Simulation summary

formula, space group, case, method, remark, surface energy [J/m2]
cubic SnZr3(111) surface, Pm-3m, 10.2 Å thick, r2SCAN, -, 1.44
tetragonal CuRh(110) surface, I4_1/amd, 11.7 Å thick, HSE06, doubtful: it includes the strain energy of another functional's geometry, 1.96